Computed values

## Ba2ScNpO6 (Fm-3m)
r2SCAN+U results
Sc–O nearest-neighbor distance: 2.11 Å
Np–O nearest-neighbor distance: 2.14 Å
Ba–O nearest-neighbor distance: 3.00 Å

## RbSbB₂O₆ (Pmn2₁)
HSE06 results
calculated direct band gap: 5.27 eV
calculated band gap including spin-orbit coupling: 4.83 eV
calculated minimum direct band gap with spin-orbit coupling: 5.28 eV

## IrLa₄Te₂S (P2/m)
r2SCAN+rVV10 results
R at λ = 450 nm: 36 %
R at λ = 550 nm: 28 %
R at λ = 633 nm: 24 %
R at λ = 650 nm: 24 %

## Zr4Zn (I4/m)
r2SCAN results
interband contribution to ε2 at 0.5 eV: 75
interband contribution to ε2 at 0.75 eV: 58
interband contribution to ε2 at 1 eV: 50
interband contribution to ε2 at 1.25 eV: 48
interband contribution to ε2 at 1.5 eV: 36
interband contribution to ε2 at 2 eV: 26

## YScGe (I4/mmm)
r2SCAN results
shear modulus G: 54.4 GPa
elastic modulus (E): 132 GPa
negative ratio of transverse to axial strain: 0.21
density: 4.91 g/cm3
K: 75.9 GPa
universal elastic anisotropy index: 0.17

## Mn3FeCr2(PO4)6 (P1)
r2SCAN+U results
net spin moment: 0.00 μ_B/atom

## Cu₂Ba₃O₄Cl₂ (Pmma)
r2SCAN results
elastic constant C11: 109 GPa
elastic constant C12: 38.5 GPa
elastic constant C13: 31.8 GPa
elastic constant C22: 152 GPa
elastic constant C23: 31.1 GPa
elastic constant C33: 89.9 GPa

## Sn₄InS₅ (I4/m), 119Sn Mössbauer effect
r2SCAN results
Sn Mössbauer shift δ (w.r.t. CaSnO₃ or SnO₂): 3.80 mm/s
Sn quadrupole splitting: 0.20 mm/s
EFG tensor eigenvalue Vzz for Sn: -2.15 ×10²¹ V/m²
(Vxx − Vyy)/Vzz at the Sn site: 0.85

## AmCsPS₄ (P2₁/m)
r2SCAN+rVV10 shifted to the HSE06 gap results
refractive index n for 589 nm light polarised at 33° to the c axis: 2.43
nb(589 nm): 2.59
refractive index n at 11° from [100] (λ = 589 nm): 2.78

## CrLaTeO₆ (P3̄1c)
r2SCAN+U results
B/G ratio: 2.46
longitudinal speed of sound: 6.30 km/s
vt: 3.23 km/s
average sound velocity: 3.62 km/s
Debye characteristic temperature: 454 K
glass limit of κ_lat: 1.3 W/mK

## Ni8SiAs2 (C2/m)
r2SCAN results
EFG tensor eigenvalue Vzz for Si: 2.86 ×10²¹ V/m²
(Vxx − Vyy)/Vzz at the Si site: 0.84
EFG tensor eigenvalue Vzz for As: 3.22 ×10²¹ V/m²
(Vxx − Vyy)/Vzz at the As site: 0.45
As NQCC (absolute value): 24.2 MHz
frequency of the uppermost As NQR line: 12.5 MHz

## PtNb8Se20 (C2/m)
HSE06 results
magnitude of the largest Nb magnetic moment within atomic spheres: 0.41 μ_B